Simulation summary

HSE06 (relaxed in HSE06) gives Cl on O's site in amorphous InGaZnO4 (cooled at 270 K/ps) (at an O site originally bonded to Ga at 1.90 Å, Ga at 2.04 Å, In at 2.12 Å, In at 2.30 Å) (remark: a learned potential made the glass; not checked against measurements; one site in one model; includes a lasting rearrangement of the glass) a (1-/1+) CTL below the CBM of -0.74 eV.
HSE06-D3(BJ)//r2SCAN+rVV10 gives the reaction O-H* + MoOCl4 → O-MoOCl3* + HCl at a full inhibitor layer of butylphosphonic acid (bound by BuPO3H2 + OH* → PC4H10O3* + H2O; 3.4 per nm²) on amorphous SiO2 with 4.1 OH per 100 Å² of surface (1.45 nm² supercell) (remark: not checked against measurements; from a constrained structure, not a true saddle; one patch of a glass that a learned potential made; the slab has a lower form; the true top may be higher) a saddle-point energy relative to the isolated reactants of 2.32 eV, a surface reaction barrier starting from the adsorbed state of 3.28 eV and a ΔETS, inhibited minus uninhibited surface, each at its best site of 2.73 eV.
HSE06 gives N_{i} in o-HfO2 [Pca21, #29] a d_min(N–O), q = +3 of 1.40 Å, a d_min(N–O), q = +2 of 1.29 Å, a d_min(N–O), q = +1 of 1.39 Å, a d_min(N–O), q = 0 of 1.33 Å, a d_min(N–O), q = -1 of 1.47 Å and a d_min(N–Hf), q = -3 of 2.06 Å.
r2SCAN+rVV10 predicts that Rh_{B} in h-BN has a d_min(Rh–N), q = +2 of 1.87 Å, an off-center displacement of Rh (charge state +2) of 1.15 Å, a d_min(Rh–N), q = +1 of 1.89 Å, an off-center displacement of Rh (charge state +1) of 1.18 Å, a d_min(Rh–N), q = 0 of 1.95 Å and an off-center displacement of Rh (charge state 0) of 1.28 Å.
r2SCAN on r2SCAN+rVV10 geometries gives an I atom (bonded to 3 Ru of the surface) of reacted HI (split into I (on Ru) and H (on Ru)) on pristine ruthenium (0001) substrate (adsorbed at a surface density of 0.99 × 10¹⁴ per cm²) (remark: other products may be lower) a ground-state Bader charge of I of -0.17 e, a Bader charge on core-ionised I, counting the hole's positive charge of 0.07 e and an extra electrons in the adsorbate's Bader volumes with the core hole relative to the ground state (overestimate of charge transfer) of 0.76.
r²SCAN gives W_{i} in baddeleyite (O2Zr) (most stable configuration on the diffusion path) (remark: a rival form or path lies close; not checked against measurements) a relaxation volume of the defect with charge +2, electron chemical potential at the VBM of 14.9 Å^3 and a relaxation volume (charge state +2, electron reservoir at the CBM) of 15.2 Å^3.
r2SCAN ΔSCF on r2SCAN+rVV10 geometries predicts that a C atom (bonded to 3 H and N; one of 6 alike) of intact adsorbed ZrCp(NMe2)3 on Mo(110) with half a monolayer of O adsorbed at three-fold hollows in a (2×1) pattern (adsorbed at a surface density of 0.89 × 10¹⁴ per cm²) (remark: not checked against measurements; at best metastable, as a reacted form is lower) has a C 1s binding energy shift relative to C bonded to 3 H and N in gas-phase CpZr(NMe2)3, with the work function of the adsorbate-free surface added of -0.34 eV, an initial-state part of the C 1s shift (relative to C bonded to 3 H and N in gaseous ZrCp(NMe2)3, after adding the adsorbate-free surface's work function) of 1.62 eV and a final-state (screening) part of the C 1s shift (relative to C bonded to 3 H and N in gaseous ZrCp(NMe2)3, after adding the adsorbate-free surface's work function) of -1.96 eV.
HSE06 on r2SCAN+rVV10 geometries gives the WSi2N4/WSi2N4 bilayer at 0° twist in AbBcBbA BcCaCcB registry (planes listed from the bottom, A/B/C for anions, vertical displacement field given as D/ε0, positive values point upward, atomic coordinates frozen) (remark: not checked against measurements) a theoretical electronic band gap with a field of -2 V/nm applied of 2.122 eV, a theoretical electronic band gap with a field of 0 V/nm applied of 2.597 eV and a theoretical electronic band gap with a field of 2 V/nm applied of 2.378 eV.
r2SCAN+rVV10 gives the reaction AsH3(g) → AsH2* + H* (dissociative adsorption) at the two atoms of one dimer (bare Si and bare Si) on clean Si(001)-2×1 with a single Ge atom immediately beneath the site (2.36 nm² surface cell) a d(As–Si) at the TS (bond formed) of 2.40 Å, a d(H–Si) at the TS (bond formed) of 2.13 Å, a TS bond length of the As–H bond that is cleaved of 1.64 Å and a lower bound on ν‡ (imaginary mode, absolute value) of 847 cm^-1.
DD-PBE0 on HSE06 geometries gives the Sb_{Si}–V_{Si} complex in diamond cubic Si [Fd-3m, #227] (charge 0, spin 1/2, about Cs symmetry, nucleus: Si with 3 Si at 2.34 to 2.35 Å and 1 Sb at 2.59 Å, 6.02 Å from the atom with the most spin) (remark: the ground state is unsure; the isotropic part lacks core polarization) a ²⁹Si isotropic hyperfine coupling constant of -14.1 MHz and an axial spin-dipolar term b of the ²⁹Si A-tensor (A∥ = a_iso + 2b) of -5.05 MHz.
r²SCAN predicts that the 12 non-hydroxyl O atoms (those within 4 Å of the defect) at interstitial H (charge -1; as a hydroxyl; nearest metals Ga at 2.5 Å, Ga at 2.5 Å, Ga at 2.6 Å, Ga at 2.7 Å and Ga at 2.7 Å) in Ga2O3 in the amorphous state (remark: not checked against measurements; a learned potential made the glass; metals trap two of the electrons, and in HSE06 such forms are almost never as stable as charge +1; includes a lasting rearrangement of the glass; without the cell's charged background, about 0.2 eV higher per unit of positive charge) has an average initial-state O 1s core-level binding energy shift relative to the same atoms in the defect-free structure of 0.05 eV.
scalar-relativistic MP2 predicts that a pair of neutral He and Hg atoms in vacuum (zero of energy at infinitely separated atoms, lowest electronic state obtained) (remark: not checked against measurements) has a two-body interaction energy at 0.1 Å separation of 9734.4 eV, a two-body interaction energy at 0.125 Å separation of 6628.9 eV, a two-body interaction energy at 0.15 Å separation of 4713.7 eV, a two-body interaction energy at 0.2 Å separation of 2614.3 eV, a two-body interaction energy at 0.25 Å separation of 1608.3 eV and a two-body interaction energy at 0.3 Å separation of 1064.5 eV.